DFT results

formula & space group & case & theory & remark & result \\
\hline
delafossite PdCoO$_2$ & R$\bar{3}$m, #166 & biaxially strained by +2.4% in the (0001) plane, cell otherwise fixed & r²SCAN & - & average nearest-neighbor distance 1.943 Å; d$_{min}$(O–first shell) 1.919 Å; longest center-to-vertex distance in the O coordination polyhedron 2.014 Å \\
Ba$_2$Ag$_2$SeTeF$_2$ & P4mm, #99 & biaxially strained by +3% in the (100) plane, cell otherwise fixed & GGA-PBEsol & without LO-TO splitting & ω$_{max}$(Γ) 234 cm-1 \\
Mo2NiAl3 & R-3m & - & PET-OMat-S (machine-learned potential) & - & Voigt–Reuss–Hill shear modulus 109.5 GPa; modulus of elasticity (Hill average) 266.7 GPa; single-crystal elastic constant C11 279.6 GPa; single-crystal elastic constant C12 55.07 GPa; single-crystal elastic constant C13 101.3 GPa; single-crystal elastic constant C33 377.6 GPa \\
Mg$_5$ZnSe$_2$Te$_4$ & P3m1, #156 & - & GGA-PBEsol & - & single-crystal elastic constant C13 27.62 GPa; single-crystal elastic constant C33 69.21 GPa; single-crystal elastic constant C44 11.63 GPa; Poisson's ratio ν$_H$ in the Hill approximation 0.346; longitudinal wave speed c$_L$ in a polycrystal 3.891 km s⁻¹; S-wave velocity of the polycrystalline material 1.887 km s⁻¹ \\
Hf$_2$WAl$_3$ & R$\bar{3}$m, #166 & +3% axial strain in the [0001] direction & r²SCAN & - & ⟨ε$_⊥$⟩ -0.714 % \\
La$_3$Zn$_2$Sn$_2$ & Immm, #71 & - & GGA-PBEsol & - & volume 27 Å³/atom \\
Ni$_2$CuAl & P4/mmm, #123 & - & r²SCAN & - & phonon contribution to the basal-plane electrical resistivity at room temperature 10.76 uOhm cm; phonon-limited electrical resistivity ρ$_c$ at room temperature 6.315 uOhm cm; EPC constant λ 0.115; electron mean free path λ (300 K) 21.46 nm \\
W3V & P4/mmm & - & PET-OMAD-S (machine-learned potential) & - & single-crystal elastic constant C44 102.2 GPa; Poisson's ratio ν$_H$ in the Hill approximation 0.329; longitudinal wave speed c$_L$ in a polycrystal 4.935 km s⁻¹; S-wave velocity of the polycrystalline material 2.494 km s⁻¹; Debye temperature Θ$_D$ from the average sound velocity 337.2 K \\
In$_3$Al$_2$P$_4$Sb & R3m, #160 & +1.5% biaxial strain parallel to (0001) & mBEEF & doubtful: the gap is so narrow that the bands may be crossed or inverted & calculated minimum direct band gap 0.067 eV \\
Sn$_3$S$_5$Se & P31m, #157 & -1.5% biaxial strain parallel to (0001) & PET-OMAD-S+D3(BJ) (machine-learned potential) & - & lowest optical-branch frequency at the BZ center (negative for an imaginary mode) 58.36 cm-1 \\
SnGeO4 & Pmmm & +4.5% uniaxial strain along [100], other dimensions held & HSE06 & without LO-TO splitting & ω$_{max}$(Γ) 824 cm-1 \\
HgAs$_2$O$_6$ & P$\bar{3}$1m, #162 & - & GGA-PBEsol & doubtful & average κ$_L$ at room temperature 7.449 W/m-K; c-axis component of the lattice thermal conductivity tensor at room temperature 3.584 W/m-K; average lattice thermal conductivity of the isotopically pure crystal at room temperature 7.476 W/m-K \\